rhombohedral BaNiF6 (11-20)/trigonal CaZn2P2 (0001) interface; r2SCAN+rVV10; interfacial work of separation: 0.870 J/m2; minimum interfacial distance: 2.01 angstrom; interface dipole potential: 2.24 eV
orthorhombic Ca3SiO (100)/cubic Si (110) interface; r2SCAN+rVV10; interfacial work of separation: 1.91 J/m2; minimum interfacial distance: 2.23 angstrom; interface dipole potential: -2.77 eV
tetragonal Nd2O2Te (103) deposited on tetragonal CdZnTe2 (112) [zincblende (110)]; r2SCAN+rVV10 with HSE06 band edges (remark: 4f levels left out); VBM of Nd2O2Te relative to CdZnTe2: -0.398 eV; CBM of Nd2O2Te relative to CdZnTe2: 0.245 eV
Ni2PdSi (Cmcm); r²SCAN; E_f: -0.45 eV per atom
I4/mmm NbGa3(101) on P63/mmc Co(0001); r2SCAN+rVV10; interfacial work of separation: 3.49 J/m2; minimum interfacial distance: 2.27 angstrom; contact potential difference: -0.472 eV
Pm-3m MgAu(100) on C2/m Sc2Si2O7(110); r2SCAN+rVV10; minimum interfacial distance: 2.00 angstrom; interface dipole potential: 0.493 eV
amorphous B2Ca2O5 on 4H-SiC; dielectric-dependent PBE0 (remark: a learned potential made the glass); calculated E_g,ins: 7.25 eV
Fm-3m SrO(100) on Fm-3m PbTe(100); r2SCAN+rVV10; interfacial work of separation: 0.500 J/m2; minimum interfacial distance: 2.26 angstrom; interface dipole potential: -1.11 eV
CaLa2Bi2 (P4/mbm); r²SCAN; E_f: -1.08 eV per atom
cubic AgBr (100)/hexagonal MoSe2 (0001) interface; r2SCAN+rVV10; interfacial work of separation: 0.394 J/m2; minimum interfacial distance: 3.31 angstrom; interface dipole potential: 0.275 eV
cubic ZnS (110) deposited on cubic RuS2 (100); r2SCAN+rVV10 with HSE06 band edges; VBM of ZnS relative to RuS2: -0.413 eV; CBM of ZnS relative to RuS2: 1.24 eV
KTa0.5Sb0.5O3/Sr0.5Pb0.5TiO3 heterostructure, pseudomorphic on CaZr0.75Ti0.25O3(001); a dielectric-dependent hybrid+SOC; VBM of KTa0.5Sb0.5O3 relative to Sr0.5Pb0.5TiO3: -1.49 eV; calculated energy gap of KTa0.5Sb0.5O3: 5.15 eV; calculated energy gap of Sr0.5Pb0.5TiO3: 2.69 eV